First-principles data

When NiSi (Pnma) (MnP-type structure, axes b < a < c, in tension along [110], other stresses relaxed) is calculated with r2SCAN meta-GGA (remark: the structure may change to another form before the highest stress), the energy relative to the unstrained structure at 12.8% tensile strain is 118.7 meV/atom, the energy relative to the unstrained structure at 13.1% tensile strain is 123.1 meV/atom, the energy relative to the unstrained structure at 13.8% tensile strain is 131.6 meV/atom, the energy relative to the unstrained structure at 15% tensile strain is 148.8 meV/atom and the energy relative to the unstrained structure at 17.5% tensile strain is 182.8 meV/atom.
We ran r2SCAN meta-GGA on TiN (Fm-3m) (in tension along [110], other stresses relaxed) (remark: past the first instability in r2SCAN) and found that its energy relative to the unstrained structure at 15% tensile strain is 232.0 meV/atom, its energy relative to the unstrained structure at 17.5% tensile strain is 298.1 meV/atom, its energy relative to the unstrained structure at 20% tensile strain is 367.3 meV/atom, its energy relative to the unstrained structure at 22.5% tensile strain is 438.1 meV/atom, its energy relative to the unstrained structure at 25% tensile strain is 509.8 meV/atom and its energy relative to the unstrained structure at 27.5% tensile strain is 582.4 meV/atom.
When an ordered alloy with boron at a site fraction x = 1/8 on the aluminum sublattice of AlN (P6₃mc, no. 186) (wurtzite-type, uncharged Al₇BN₈ cell in space group P3m1, [0001] tensile loading with all other stresses relaxed to zero) is calculated with r2SCAN meta-GGA, the energy relative to the unstrained structure at 1% tensile strain is 1.1 meV/atom, the energy relative to the unstrained structure at 2.5% tensile strain is 7.0 meV/atom, the energy relative to the unstrained structure at 5% tensile strain is 28.0 meV/atom, the energy relative to the unstrained structure at 6.2% tensile strain is 43.4 meV/atom, the energy relative to the unstrained structure at 7.5% tensile strain is 61.9 meV/atom and the energy relative to the unstrained structure at 8.1% tensile strain is 71.8 meV/atom.
We ran r2SCAN meta-GGA on Al₃Ru₂ (I4/mmm, no. 139) (Os₂Al₃ prototype, [100] tensile loading, all other stresses zero) and found that its energy relative to the unstrained structure at 13.8% tensile strain is 163.2 meV/atom and its energy relative to the unstrained structure at 15% tensile strain is 185.9 meV/atom.
We ran r2SCAN meta-GGA on Ru (Fm3̄m, no. 225) (under [100] uniaxial tensile stress) and found that its energy relative to the unstrained structure at 1% tensile strain is 1.4 meV/atom, its energy relative to the unstrained structure at 2.5% tensile strain is 8.5 meV/atom and its energy relative to the unstrained structure at 5% tensile strain is 33.7 meV/atom.
When GaAs (F4̄3m, no. 216) (under hydrostatic tension) is calculated with r2SCAN meta-GGA, the elastic strain energy per atom at an average linear strain of 12% is 438.6 meV/atom, the elastic strain energy per atom at an average linear strain of 14% is 559.2 meV/atom, the elastic strain energy per atom at an average linear strain of 16% is 684.7 meV/atom and the elastic strain energy per atom at an average linear strain of 18% is 813.0 meV/atom.
When Mo (Im-3m) (in tension along [111], other stresses relaxed) is calculated with r2SCAN meta-GGA, the energy relative to the unstrained structure at 15% tensile strain is 203.2 meV/atom, the energy relative to the unstrained structure at 17.5% tensile strain is 261.7 meV/atom and the energy relative to the unstrained structure at 20% tensile strain is 325.3 meV/atom.
When MgO (Fm-3m) (in shear on (110) along [001], other stresses relaxed) is calculated with r2SCAN meta-GGA, the E_strain at shear strain γ = 21% is 203.8 meV/atom, the E_strain at shear strain γ = 24.5% is 278.1 meV/atom and the E_strain at shear strain γ = 28% is 364.2 meV/atom.
When AlRu (Pm3̄m, no. 221) (under hydrostatic tension) is calculated with r2SCAN meta-GGA (remark: run without spin, though a magnetic state lies lower at the highest stress; past the first instability in r2SCAN), the elastic strain energy per atom at an average linear strain of 12% is 807.3 meV/atom, the elastic strain energy per atom at an average linear strain of 14% is 1034.1 meV/atom, the elastic strain energy per atom at an average linear strain of 16% is 1271.9 meV/atom, the elastic strain energy per atom at an average linear strain of 18% is 1516.9 meV/atom and the elastic strain energy per atom at an average linear strain of 20% is 1765.5 meV/atom.
When La₂O₃ (P3̄m1, no. 164) (A-type structure, in tension along [0001], other stresses relaxed) is calculated with r2SCAN meta-GGA, the energy relative to the unstrained structure at 15% tensile strain is 96.8 meV/atom, the energy relative to the unstrained structure at 16.2% tensile strain is 110.3 meV/atom and the energy relative to the unstrained structure at 17.5% tensile strain is 123.5 meV/atom.
When ZnO (P6₃mc, no. 186) (WZ, (112̄2)[112̄3̄] shear loading, other σij = 0) is calculated with r2SCAN meta-GGA, the E_strain at shear strain γ = 1.4% is 0.4 meV/atom, the E_strain at shear strain γ = 3.5% is 2.2 meV/atom, the E_strain at shear strain γ = 7% is 8.6 meV/atom, the E_strain at shear strain γ = 10.5% is 18.8 meV/atom, the E_strain at shear strain γ = 14% is 32.2 meV/atom and the E_strain at shear strain γ = 15.9% is 40.3 meV/atom.
When SiC (F4̄3m, no. 216) (pure shear stress on the (111) plane in the [11̄0] direction) is calculated with r2SCAN meta-GGA, the E_strain at shear strain γ = 42% is 687.9 meV/atom.
We ran DFT (PBEsol) on Fe (Im-3m) (in tension along [111], other stresses relaxed) (remark: past the first instability in PBEsol) and found that its energy relative to the unstrained structure at 25% tensile strain is 322.2 meV/atom, its energy relative to the unstrained structure at 27.5% tensile strain is 371.6 meV/atom, its energy relative to the unstrained structure at 30% tensile strain is 421.1 meV/atom, its energy relative to the unstrained structure at 32.5% tensile strain is 470.1 meV/atom and its energy relative to the unstrained structure at 35% tensile strain is 518.1 meV/atom.
We ran r2SCAN meta-GGA on AlNi (Pm3̄m, no. 221) (under uniaxial compression along [100], all other stress components relaxed) (remark: past the first instability in r2SCAN) and found that its E_strain at 12% compressive strain is 106.8 meV/atom, its E_strain at 14% compressive strain is 162.7 meV/atom, its E_strain at 16% compressive strain is 239.6 meV/atom, its E_strain at 18% compressive strain is 342.0 meV/atom, its E_strain at 20% compressive strain is 475.4 meV/atom and its E_strain at 22% compressive strain is 645.3 meV/atom.
We ran r2SCAN meta-GGA on ZrO₂ (P4₂/nmc, no. 137) (tetragonal structure, in shear on (010) along [001], other stresses relaxed) and found that its E_strain at shear strain γ = 5.7% is 2.3 meV/atom, its E_strain at shear strain γ = 6.1% is 2.5 meV/atom and its E_strain at shear strain γ = 7% is 2.9 meV/atom.
We ran r2SCAN meta-GGA on NbLiO₃ (R3c, no. 161) (LiNbO₃ prototype, [101̄1̄] tensile loading, all other stresses zero) and found that its energy relative to the unstrained structure at 1% tensile strain is 0.5 meV/atom, its energy relative to the unstrained structure at 2.5% tensile strain is 2.9 meV/atom, its energy relative to the unstrained structure at 5% tensile strain is 10.6 meV/atom, its energy relative to the unstrained structure at 7.5% tensile strain is 21.5 meV/atom, its energy relative to the unstrained structure at 8.8% tensile strain is 27.6 meV/atom and its energy relative to the unstrained structure at 10% tensile strain is 33.8 meV/atom.